{"compound": "tetragonal Au2Nb3", "space_group": "I4/mmm", "system": "(101)-oriented surface, Au termination above Nb and Au and, on the other side, Nb termination above Nb", "method": "r2SCAN", "average surface energy of the two slab faces [J m-2]": 2.15, "average isotropic surface stress (positive = tensile) [N/m]": 1.5}
{"compound": "cubic Cr3Nb3C", "space_group": "Fd-3m", "system": "(110)-oriented surface, a half-occupied layer of Cr termination above 2 Nb and, on the other side, a half-occupied layer of Cr termination above Nb2Cr3C", "method": "r2SCAN", "average surface energy of the two slab faces [J m-2]": 3.12, "average isotropic surface stress (positive = tensile) [N/m]": 2.3}
{"compound": "Yb-123 (Cu3YbBa2O7)", "system": "(011)-oriented surface, a half-occupied layer of Ba termination above Cu and, on the other side, a half-occupied layer of Ba termination above O", "method": "r2SCAN", "average surface energy of the two slab faces [J m-2]": 1.13, "average isotropic surface stress (positive = tensile) [N/m]": 1.7}
{"compound": "monoclinic Y15LaO24", "space_group": "C2", "system": "(001)-oriented surface, YO2 termination above O and, on the other side, YO3 termination above 2 Y", "method": "r2SCAN", "average surface energy of the two slab faces [J m-2]": 1.32, "energy of occupied surface states above the valence band maximum [eV]": 0.31, "E_CBM − E_SS (lowest unoccupied surface state) [eV]": 0.64, "average isotropic surface stress (positive = tensile) [N/m]": 0.2}
{"compound": "hexagonal Fe5Th", "space_group": "P6/mmm", "system": "(0001)-oriented surface, ThFe2 termination above 3 Fe and, on the other side, 3 Fe termination above ThFe2", "method": "r2SCAN", "average surface energy of the two slab faces [J m-2]": 2.04, "average isotropic surface stress (positive = tensile) [N/m]": 1.1}
{"compound": "monoclinic In2Cu2SeS3", "space_group": "C2", "system": "(20-1)-oriented surface, Cu termination above Se and, on the other side, S termination above In", "method": "r2SCAN", "average surface energy of the two slab faces [J m-2]": 0.50, "average isotropic surface stress (positive = tensile) [N/m]": 0.1}
{"compound": "tetragonal Al7AuSr2", "space_group": "P4mm", "system": "(100)-oriented surface, SrAuAl3 termination above SrAl4 and, on the other side, SrAl4 termination above SrAuAl3", "method": "r2SCAN", "average surface energy of the two slab faces [J m-2]": 0.98, "average isotropic surface stress (positive = tensile) [N/m]": 1.5}
{"compound": "monoclinic RuMn3Sc2", "space_group": "C2/m", "system": "(20-1)-oriented surface, Sc termination above Mn and, on the other side, Mn2Ru termination above Sc", "method": "r2SCAN", "average surface energy of the two slab faces [J m-2]": 1.87, "average isotropic surface stress (positive = tensile) [N/m]": 0.1}
{"compound": "tetragonal In2Sc4O", "space_group": "I4/mmm", "system": "(101)-oriented surface, ScO termination above Sc and, on the other side, Sc termination above In", "method": "r2SCAN", "average surface energy of the two slab faces [J m-2]": 1.39, "average isotropic surface stress (positive = tensile) [N/m]": 0.0}
{"compound": "orthorhombic V2InO5", "space_group": "Cmcm", "system": "(001)-oriented surface, InO termination above O and, on the other side, O termination above VO", "method": "r2SCAN", "average surface energy of the two slab faces [J m-2]": 0.92, "average isotropic surface stress (positive = tensile) [N/m]": 2.9}
{"compound": "Sr3WO6", "space_group": "P21/c", "system": "(001) surface, ending in O over 2 Sr and, on the other side, ending in O over O and SrW", "method": "r2SCAN", "average surface energy of the two slab faces [J m-2]": 0.95, "energy of occupied surface states above the valence band maximum [eV]": 0.52, "average isotropic surface stress (positive = tensile) [N/m]": 0.6}
{"compound": "Mn2CoAl2B2", "space_group": "Cmmm", "system": "(001) surface, ending in Al2B2 over Mn2Co and, on the other side, ending in Mn2Co over Al2B2", "method": "r2SCAN", "average surface energy of the two slab faces [J m-2]": 2.63, "average isotropic surface stress (positive = tensile) [N/m]": 1.8}
{"compound": "EuNiGe2", "space_group": "Cmcm", "system": "(010) surface, ending in Ge over Eu", "method": "r2SCAN", "average surface energy of the two slab faces [J m-2]": 1.36, "average isotropic surface stress (positive = tensile) [N/m]": -0.3}
{"compound": "orthorhombic distrontium silicide", "system": "(101)-oriented surface, Sr termination above Si and, on the other side, Sr termination above SrSi", "method": "r2SCAN", "average surface energy of the two slab faces [J m-2]": 0.74, "average isotropic surface stress (positive = tensile) [N/m]": 0.5}
{"compound": "orthorhombic Y3SiTe2", "space_group": "Immm", "system": "(011)-oriented surface, Y termination above Si and, on the other side, Te termination above Y", "method": "r²SCAN+rVV10", "average surface energy of the two slab faces [J m-2]": 1.11, "average isotropic surface stress (positive = tensile) [N/m]": 0.4}
{"compound": "monoclinic IrPdSr3O6", "space_group": "C2/c", "system": "(110)-oriented surface, O termination above Sr and, on the other side, SrO termination above O", "method": "r2SCAN", "average surface energy of the two slab faces [J m-2]": 1.25, "E_CBM − E_SS (lowest unoccupied surface state) [eV]": 0.21, "average isotropic surface stress (positive = tensile) [N/m]": 0.3}
{"compound": "triclinic Al3Ca8", "space_group": "P-1", "system": "(010)-oriented surface, Al termination above 2 Ca and, on the other side, Ca termination above Ca2Al", "method": "r2SCAN", "average surface energy of the two slab faces [J m-2]": 0.69, "average isotropic surface stress (positive = tensile) [N/m]": 0.3}
{"compound": "trigonal Nb7S8", "space_group": "P3m1", "system": "(10-10)-oriented surface, 2 S termination above Nb and, on the other side, 2 S termination above 2 Nb", "method": "r2SCAN", "average surface energy of the two slab faces [J m-2]": 1.10, "average isotropic surface stress (positive = tensile) [N/m]": 0.2}
{"compound": "monoclinic Al4W", "space_group": "Cm", "system": "(021)-oriented surface, Al termination above Al and WAl2 and, on the other side, Al termination above Al and Al", "method": "r2SCAN", "average surface energy of the two slab faces [J m-2]": 1.55, "average isotropic surface stress (positive = tensile) [N/m]": 1.7}
{"compound": "cubic AuCu4Y", "space_group": "F-43m", "system": "(111)-oriented surface, Au termination above Cu and, on the other side, 3 Cu termination above Y", "method": "r2SCAN", "average surface energy of the two slab faces [J m-2]": 1.51, "average isotropic surface stress (positive = tensile) [N/m]": 0.7}
{"compound": "AlB2-type scandium diboride", "system": "(0001)-oriented surface, Sc termination above 2 B and, on the other side, 2 B termination above Sc", "method": "r2SCAN", "average surface energy of the two slab faces [J m-2]": 3.46, "average isotropic surface stress (positive = tensile) [N/m]": 1.1}
{"compound": "Sr3RuO6", "space_group": "R-3", "system": "(11-20) surface, ending in SrO (out of SrO2) over SrO2 and 2 O and, on the other side, ending in O (out of SrO2) over 2 Sr, SrO2 and SrO2", "method": "r2SCAN", "average surface energy of the two slab faces [J m-2]": 0.80, "average isotropic surface stress (positive = tensile) [N/m]": 0.3}
{"compound": "Sc2Ti2SbAs", "space_group": "I4mm", "system": "(101) surface, ending in Sc over As and, on the other side, ending in Ti over Sc", "method": "r2SCAN", "average surface energy of the two slab faces [J m-2]": 1.54, "average isotropic surface stress (positive = tensile) [N/m]": 0.6}
{"compound": "tetragonal SnYb", "space_group": "P4/mmm", "system": "(001)-oriented surface, Yb termination above Sn and, on the other side, Sn termination above Yb", "method": "r2SCAN", "average surface energy of the two slab faces [J m-2]": 1.44, "average isotropic surface stress (positive = tensile) [N/m]": 0.5}
{"compound": "LaPd5", "space_group": "P6/mmm", "system": "(0001) surface, ending in 3 Pd over LaPd2 and, on the other side, ending in LaPd2 over 3 Pd", "method": "r2SCAN", "average surface energy of the two slab faces [J m-2]": 1.52, "average isotropic surface stress (positive = tensile) [N/m]": 1.4}
{"compound": "cubic Al12Re", "space_group": "Im-3", "system": "(211)-oriented surface, 2 Al termination above Al and, on the other side, Al termination above Al, Al and Al", "method": "r2SCAN", "average surface energy of the two slab faces [J m-2]": 1.39, "average isotropic surface stress (positive = tensile) [N/m]": 1.3}
{"compound": "cubic CdNi4Nd", "space_group": "F-43m", "system": "(111)-oriented surface, a half-occupied layer of Cd termination above Ni and, on the other side, a half-occupied layer of Cd termination above 3 Ni", "method": "r2SCAN", "average surface energy of the two slab faces [J m-2]": 1.67, "average isotropic surface stress (positive = tensile) [N/m]": 1.5}
{"compound": "cubic Co6Zr2B", "space_group": "Fm-3m", "system": "(100)-oriented surface, Co termination above 2 Zr and, on the other side, Co4B termination above Co", "method": "r2SCAN", "average surface energy of the two slab faces [J m-2]": 2.54, "average isotropic surface stress (positive = tensile) [N/m]": 2.9}
{"compound": "type-I clathrate Cu3Ba4Ge20", "system": "(100)-oriented surface, a half-occupied layer of Ge termination above 6 Ge and, on the other side, a half-occupied layer of Ge termination above Ba3Cu2Ge4", "method": "r2SCAN", "average surface energy of the two slab faces [J m-2]": 0.94, "average isotropic surface stress (positive = tensile) [N/m]": 0.2}
{"compound": "cubic InCu4Tb", "space_group": "F-43m", "system": "(100)-oriented surface, Tb termination above 2 Cu and, on the other side, 2 Cu termination above In", "method": "r2SCAN", "average surface energy of the two slab faces [J m-2]": 1.62, "average isotropic surface stress (positive = tensile) [N/m]": 2.4}
{"compound": "tetragonal Sn2CdBeP4", "space_group": "I-4", "system": "(121)-oriented surface, Sn termination above P and, on the other side, P termination above Sn", "method": "r2SCAN", "average surface energy of the two slab faces [J m-2]": 0.78, "average isotropic surface stress (positive = tensile) [N/m]": 0.4}
{"compound": "TbCu4Al8", "space_group": "I4/mmm", "system": "(110) surface, ending in 2 Al over 2 Al and 2 Cu and, on the other side, ending in TbCu2 over 2 Al", "method": "r2SCAN", "average surface energy of the two slab faces [J m-2]": 1.48, "average isotropic surface stress (positive = tensile) [N/m]": 1.7}